DFT results

According to MACE-MPA-0 (machine-learned potential), 1T-NbS$_{2}$ (P$\bar{3}$m1, No. 164) (remark: doubtful: it includes the strain energy of another functional's geometry) has an E$_{form}$ of -0.97 eV/atom. Measurements on NbS2 (phase not stated) find a formation enthalpy of -356 kJ/mol, or -1.23 eV/atom (298.15 K).

According to WC, tetragonal Mn-Pt-Ni compound MnPt$_{4}$Ni$_{5}$ (P4/m, No. 83) (remark: doubtful: it includes the strain energy of another functional's geometry) has an E$_{form}$ of -0.12 eV/atom.

At the HSE level, monoclinic platinum silicide Pt$_{3}$Si$_{4}$ (C2/m, No. 12) (remark: doubtful: it includes the strain energy of another functional's geometry) shows an E$_{form}$ of -0.61 eV/atom.

According to HSE, monoclinic chromium bismuth sulfide CrBiS$_{2}$ (C2/m, No. 12) has an E$_{form}$ of -0.74 eV/atom.

According to GAM, trigonal TiSi$_{3}$VC$_{5}$ (P3m1, No. 156) has an E$_{form}$ of 0.22 eV/atom.

At the PET-OMat-S (machine-learned potential) level, monoclinic silver nickel iodide AgNiI$_{4}$ (C2, No. 5) (remark: doubtful) shows an E$_{form}$ of -0.23 eV/atom.

At the AM05 level, Rb3NiH6 (Fm-3m) shows an E$_{form}$ of -0.19 eV/atom.

At the PET-MAD-S 1.6 (machine-learned potential) level, Cd4SSe2Te (I-42m) shows an E$_{form}$ of -0.72 eV/atom.

At the GGA-PBEsol level, rhombohedral lithium molybdenum oxide Li$_{6}$MoO$_{6}$ (R$\bar{3}$, No. 148) shows an E$_{form}$ of -2.10 eV/atom.

At the PET-OMat-S (machine-learned potential) level, CrRu2ZnGa (Pmmn) shows an E$_{form}$ of -0.07 eV/atom.

According to GGA-PBEsol, cubic thallium palladium fluoride TlPdF$_{3}$ (Pm$\bar{3}$m, No. 221) has an E$_{form}$ of -1.37 eV/atom.

According to GGA-PBEsol, rhombohedral Pb$_{2}$AuO$_{2}$I (R$\bar{3}$m, No. 166) has an E$_{form}$ of -0.75 eV/atom.